Simulation summary

Formula, Symmetry, Case, Functional, Result
BaGeSi3O9, P-6c2, -, r²SCAN, calculated band gap E_g 4.81 eV
ilmenite MgTiO3, -, H_i, "r2SCAN, against HSE06's band edges", donor depth below E_c 1.19 eV; depth of the defect's deepest level from the nearer band edge 1.19 eV; defect formation energy of the +1 hydrogen interstitial at the valence band edge with respect to gaseous H2 -2.17 eV
Y2Te4O11, C2/c, -, "an optimally tuned hybrid (PBE-based, with a spin-orbit correction)", excess of the minimum direct energy gap over E_g as predicted by the optimally tuned hybrid 0.09 eV
ordered Hg0.8Cd0.2Se, I-4m2, -, r2SCAN+rVV10, magnetization M 0.00 Bohr magnetons per atom